formula	case	method	force pulling the B back (at 4.53 fs) [eV/Å]	force pulling the B back (at 8.9 fs) [eV/Å]	force pulling the B back (at 15.17 fs) [eV/Å]	force pulling the B back (at 21.81 fs) [eV/Å]	force pulling the B back (at 32.14 fs) [eV/Å]	force pulling the B back (at 49.56 fs) [eV/Å]
free monolayer of h-BN	recoil ejection of B from the surface, kick 50° from the outward normal at a random open azimuth to the B atom, which has 3 B-N bonds to the surface and is outermost, 4.06 nm² cell at 0 K, one trajectory after a recoil of 20.46 eV	r²SCAN molecular dynamics	2.23	4.79	1.19	2.31	2.16	0.47